r2SCAN run on rock salt magnesium oxide, Pd dopant on a Mg site, most stable geometry for each charge state (remark: not checked against measurements) finished: (0/1+) CTL above the VBM = 1.61 eV, d(E_T − E_V)/dp, +1/0 level = 11 meV/GPa, d(E_C − E_T)/dp, +1/0 level = 50 meV/GPa
G0W0 from r2SCAN + r2SCAN relaxation energies run on cubic yttrium oxide, In dopant on an Y site, substitutional site 8a, coordination number 6 with O ligands, mean bond length at the site 2.28 Å (remark: the host's gap may be too narrow; not converged with the cell's size; not checked against measurements) finished: (2-/0) CTL above the VBM = 5.13 eV
r2SCAN with HSE06 band edges run on PZT 50/50 (Pb₂ZrTiO₆) (R3m, rhombohedral), Sn dopant on a Pb site, substitutional site 3a, coordination number 9 with O ligands, mean bond length at the site 2.77 Å (remark: the host's gap is unsure) finished: (0/2+) CTL above the VBM = 1.35 eV, (0/2+) CTL below the CBM = 2.53 eV
DD-RSH-CAM run on wurtzite BeO (P63mc), Sb on Be's site (remark: not converged with the cell's size; an unsure finite-size correction; the host's gap may be too wide) finished: (5-/3-) CTL above the VBM = 10.37 eV, (5-/3-) CTL below the CBM = 1.30 eV
HSE06 run on carbon (C) (Fd3̄m, cubic), Cl on a lattice site, most stable geometry for each charge state (remark: the spin is unsure) finished: (1-/0) CTL above the VBM = 3.98 eV, d(E_T − E_V)/dp, 0/-1 level = 3 meV/GPa, d(E_C − E_T)/dp, 0/-1 level = 3 meV/GPa
DD-RSH-CAM run on YAG (YAG) (Ia3̄d, cubic), Si dopant on an Y site (remark: a charge may not be stable; the host's gap may be too wide; this method missed its lab check) finished: (0/1+) CTL above the VBM = 5.84 eV, (0/1+) CTL below the CBM = 2.25 eV, (1-/0) CTL above the VBM = 5.94 eV, (1-/0) CTL below the CBM = 2.15 eV
HSE06 run on monoclinic ZrO2 (P21/c), interstitial H, net spin 0 μB at charge +1 and 1 μB at charge 0 (remark: one charge is never the lowest (negative U)) finished: (0/1+) CTL above the VBM = 5.05 eV, (0/1+) CTL below the CBM = 0.24 eV
r2SCAN+rVV10 run on vanadium atom replacing one tungsten atom in a freestanding 2H-phase WSe₂ monolayer biaxially stretched by 2% (remark: depends on the cell's size; such values missed their lab check) finished: (0/1+) CTL above the VBM = -0.20 eV, (0/1+) CTL below the CBM = 1.65 eV, ε(+1/0) vs. vacuum = -5.64 eV
HSE06 run on baddeleyite-type hafnium oxide, F–vacancy complex (F(O)–V(O)), first O site 4-coordinate by Hf, mean 2.20 Å, second O site 3-coordinate by Hf, mean 2.08 Å, spin-only moments 0 μB (charge -1) and 1 μB (charge -2) finished: (2-/1-) CTL above the VBM = 5.61 eV, (2-/1-) CTL below the CBM = 0.11 eV
r2SCAN+rVV10 with HSE06 band edges run on alpha-GeSe (Pnma), B on Ge's site (remark: this method missed its lab check) finished: (1-/1+) CTL above the VBM = 0.93 eV, (1-/1+) CTL below the CBM = 0.43 eV
r2SCAN with HSE06 band edges run on hexagonal lanthanum oxide, B dopant on an O site, Wyckoff 1a site, coordinated by 6 La and 6 O, mean neighbour distance 2.94 Å (remark: r2SCAN misplaces the host's 4f levels; the host's gap may be too narrow) finished: (2-/1-) CTL above the VBM = 4.18 eV, (2-/1-) CTL below the CBM = 1.10 eV, (3-/2-) CTL above the VBM = 4.72 eV, (3-/2-) CTL below the CBM = 0.56 eV
r2SCAN with HSE06 band edges run on alpha-Al2O3 (R-3c), Ag on Al's site (remark: less sure for a partly filled d or f shell; the host's gap may be too narrow) finished: (2-/1-) CTL above the VBM = 4.05 eV, (2-/1-) CTL below the CBM = 4.06 eV
HSE06 run on alpha-AlF3 (R-3c), Si on F's site (remark: the host's gap may be too narrow) finished: (3-/2-) CTL above the VBM = 9.91 eV, (3-/2-) CTL below the CBM = 0.63 eV
r2SCAN with HSE06 band edges run on α-quartz SiO2 (P3221), interstitial Al (remark: a lower state may be missing; an unsure finite-size correction; the host's gap may be too narrow; the carriers probably lie mostly on the host's atoms) finished: (1+/3+) CTL above the VBM = 3.35 eV, (1+/3+) CTL below the CBM = 4.45 eV
G0W0 from r2SCAN + r2SCAN relaxation energies run on α-gallium oxide, S dopant on an O site (remark: an unsure finite-size correction; the host's gap may be too narrow; not converged with the cell's size; not checked against measurements) finished: (5+/6+) CTL above the VBM = 1.44 eV
G0W0 from r2SCAN + r2SCAN relaxation energies run on alpha-silicon nitride, interstitial Pt (remark: a lower state may be missing; spin-orbit coupling matters here, and is left out; less sure for a partly filled d or f shell; the host's gap may be too narrow; not converged with the cell's size; not checked against measurements) finished: (0/1+) CTL above the VBM = 2.47 eV
HSE06 run on orthorhombic Sb2Se3 (Pnma), Zn on Sb's site, on the 4c site with 6 Se neighbours at a mean 2.95 Å (remark: not checked against measurements) finished: (1-/1+) CTL above the VBM = 0.43 eV, (1-/1+) CTL below the CBM = 1.03 eV
HISS run on IGZO (InGaZnO₄) (P2/m, monoclinic), interstitial F, cation-ordered structure, total magnetic moment 1 μB for q = 0 and 0 μB for q = -1 (remark: this method missed its lab check) finished: (1-/0) CTL above the VBM = 1.43 eV, (1-/0) CTL below the CBM = 2.61 eV
r2SCAN+rVV10+SOC run on N_ad on free-standing ML 2H-MoTe₂ (remark: the same atoms are lower as another defect; such values missed their lab check) finished: (1+/2+) CTL above the VBM = -0.49 eV, (1+/2+) CTL below the CBM = 1.53 eV, ε(+2/+1) vs. vacuum = -5.43 eV, (0/1+) CTL above the VBM = 0.19 eV, (0/1+) CTL below the CBM = 0.85 eV, ε(+1/0) vs. vacuum = -4.76 eV
HSE06 run on hexagonal boron nitride, Fe dopant on a B site (remark: less sure for a partly filled d or f shell; the host's gap may be too narrow; this method missed its lab check) finished: (0/1+) CTL above the VBM = 0.69 eV, (0/1+) CTL below the CBM = 4.83 eV, (1-/0) CTL above the VBM = 3.68 eV, (1-/0) CTL below the CBM = 1.83 eV
dielectric-dependent range-separated hybrid r2SCAN run on Nb_Ti in free-standing monolayer TiS₃ (remark: a charge is only barely stable; such values missed their lab check) finished: (1-/0) CTL above the VBM = 1.50 eV, (1-/0) CTL below the CBM = 0.01 eV, ε(0/-1) vs. vacuum = -4.53 eV
r2SCAN+rVV10 run on W on an outer site of N in free-standing monolayer WSi2N4 (remark: such values missed their lab check) finished: (1-/0) CTL above the VBM = 1.45 eV, (1-/0) CTL below the CBM = 0.79 eV, ε(0/-1) vs. vacuum = -3.77 eV
HSE06 run on GaAl₇N₈ (Cm, monoclinic), interstitial H, chemically ordered alloy (remark: a lower state may be missing; the host's gap may be too narrow) finished: (1-/1+) CTL above the VBM = 3.14 eV, (1-/1+) CTL below the CBM = 2.09 eV
DD-RSH-CAM run on zinc blende GeSi, Ag dopant on a Ge site (remark: less sure for a partly filled d or f shell; a charge may not be stable) finished: (2-/1-) CTL above the VBM = 0.91 eV, (2-/1-) CTL below the CBM = 0.10 eV